Simulation summary

Q: What does r²SCAN+rVV10 give for a ScAlN2(110) [Pmc21]/Mo(110) [Im-3m] junction (remark: this method missed its lab check)?
A: The bulk static εzz of the film material (z along the film normal) is 10.3 and the electronic contribution to the film material's bulk dielectric constant along the normal is 5.37.

Q: What does r²SCAN+rVV10 give for a Si3N4(10-10) [P31c]/IrO2(100) [P42/mnm] junction, which rearranged (remark: this method missed its lab check)?
A: The bulk static εzz of the film material (z along the film normal) is 7.84 and the electronic contribution to the film material's bulk dielectric constant along the normal is 4.07.

Task: estimate the r²SCAN+rVV10 result for a CaF2(110) [Fm-3m]/Ta(110) [Im-3m] junction (remark: this method missed its lab check).
Answer: bulk static εzz of the film material (z along the film normal) 7.05 and electronic contribution to the film material's bulk dielectric constant along the normal 2.20

Task: estimate the r²SCAN+rVV10 result for a BN(110) [F-43m]/Cu(110) [Fm-3m] junction (remark: this method missed its lab check).
Answer: bulk static εzz of the film material (z along the film normal) 6.94 and electronic contribution to the film material's bulk dielectric constant along the normal 4.47

Q: What does r²SCAN+rVV10 give for a HfSiO4(100) [I41/amd]/TiAl(001) [P4/mmm] junction (remark: this method missed its lab check)?
A: The bulk static εzz of the film material (z along the film normal) is 11.4 and the electronic contribution to the film material's bulk dielectric constant along the normal is 3.66.

Task: estimate the r²SCAN+rVV10 result for a CaZrO3(100) [Pnma]/RuO2(100) [P42/mnm] junction (remark: this method missed its lab check).
Answer: bulk static εzz of the film material (z along the film normal) 28.4 and electronic contribution to the film material's bulk dielectric constant along the normal 4.32

Q: What does r²SCAN+rVV10 give for Aea2 Si2CN4(100) on Im-3m Fe(110) (remark: this method missed its lab check)?
A: The bulk static εzz of the film material (z along the film normal) is 5.17 and the electronic contribution to the film material's bulk dielectric constant along the normal is 2.85.

Task: estimate the r²SCAN+rVV10 result for P42/nmc ZrO2(101) on monolayer ZrS2 (remark: this method missed its lab check).
Answer: bulk static εzz of the film material (z along the film normal) 49.9 and electronic contribution to the film material's bulk dielectric constant along the normal 5.11

Q: What does r²SCAN+rVV10 give for a BeO(11-20) [P63mc]/TaC(100) [Fm-3m] junction (remark: this method missed its lab check)?
A: The bulk static εzz of the film material (z along the film normal) is 6.71 and the electronic contribution to the film material's bulk dielectric constant along the normal is 2.95.

Q: What does r²SCAN+rVV10 give for Fm-3m SrF2(111) on P42/mnm MoO2(001) (remark: this method missed its lab check)?
A: The bulk static εzz of the film material (z along the film normal) is 6.49 and the electronic contribution to the film material's bulk dielectric constant along the normal is 2.18.

Task: estimate the r²SCAN+rVV10 result for a HfZrO4(001) [P-1]/W(100) [Im-3m] junction (remark: this method missed its lab check).
Answer: bulk static εzz of the film material (z along the film normal) 15.5 and electronic contribution to the film material's bulk dielectric constant along the normal 4.53

Q: What does r²SCAN+rVV10 give for Pnma YScO3(001) on Im-3m Fe(110) (remark: this method missed its lab check)?
A: The bulk static εzz of the film material (z along the film normal) is 23.9 and the electronic contribution to the film material's bulk dielectric constant along the normal is 4.44.

Task: estimate the r²SCAN+rVV10 result for a Si2N2O(110) [Cmc21]/W(100) [Im-3m] junction (remark: this method missed its lab check).
Answer: bulk static εzz of the film material (z along the film normal) 5.92 and electronic contribution to the film material's bulk dielectric constant along the normal 3.20

Task: estimate the r²SCAN+rVV10 result for C2/c Ta2O5(100) on P63/mmc Ru(0001) (remark: this method missed its lab check).
Answer: bulk static εzz of the film material (z along the film normal) 28.0 and electronic contribution to the film material's bulk dielectric constant along the normal 5.12

Q: What does r²SCAN+rVV10 give for a HfO2(10-1) [P21/c]/Ir(100) [Fm-3m] junction (remark: this method missed its lab check)?
A: The bulk static εzz of the film material (z along the film normal) is 16.1 and the electronic contribution to the film material's bulk dielectric constant along the normal is 4.43.

Task: estimate the r²SCAN+rVV10 result for P42/mnm MgF2(100) on P42/mnm RuO2(100) (remark: this method missed its lab check).
Answer: bulk static εzz of the film material (z along the film normal) 5.29 and electronic contribution to the film material's bulk dielectric constant along the normal 1.96

Task: estimate the r²SCAN+rVV10 result for a BaF2(110) [Fm-3m]/Ru(10-10) [P63/mmc] junction (remark: this method missed its lab check).
Answer: bulk static εzz of the film material (z along the film normal) 7.33 and electronic contribution to the film material's bulk dielectric constant along the normal 2.30

Q: What does r²SCAN+rVV10 give for a ZrO2(110) [Fm-3m]/Mo(110) [Im-3m] junction (remark: this method missed its lab check)?
A: The bulk static εzz of the film material (z along the film normal) is 37.8 and the electronic contribution to the film material's bulk dielectric constant along the normal is 5.33.

Q: What does r²SCAN+rVV10 give for a MgAl2O4(110) [Fd-3m]/IrO2(100) [P42/mnm] junction (remark: this method missed its lab check)?
A: The bulk static εzz of the film material (z along the film normal) is 7.88 and the electronic contribution to the film material's bulk dielectric constant along the normal is 2.94.

Q: What does r²SCAN+rVV10 give for P63mc AlN(11-20) on Fm-3m Pt(111) (remark: this method missed its lab check)?
A: The bulk static εzz of the film material (z along the film normal) is 7.74 and the electronic contribution to the film material's bulk dielectric constant along the normal is 4.19.

Task: estimate the r²SCAN+rVV10 result for a LaOCl(001) [P4/nmm]/W(100) [Im-3m] junction (remark: this method missed its lab check).
Answer: bulk static εzz of the film material (z along the film normal) 10.5 and electronic contribution to the film material's bulk dielectric constant along the normal 3.95

Task: estimate the r²SCAN+rVV10 result for an AlN(11-20) [P63mc]/MoN(11-20) [P63mc] junction (remark: this method missed its lab check).
Answer: bulk static εzz of the film material (z along the film normal) 7.74 and electronic contribution to the film material's bulk dielectric constant along the normal 4.19

Task: estimate the r²SCAN+rVV10 result for P21 HfZrO4(102) on Fm-3m Ag(111) (remark: this method missed its lab check).
Answer: bulk static εzz of the film material (z along the film normal) 21.1 and electronic contribution to the film material's bulk dielectric constant along the normal 4.88

Task: estimate the r²SCAN+rVV10 result for a LaOF(001) [P4/nmm]/Pd(100) [Fm-3m] junction (remark: this method missed its lab check).
Answer: bulk static εzz of the film material (z along the film normal) 10.7 and electronic contribution to the film material's bulk dielectric constant along the normal 3.15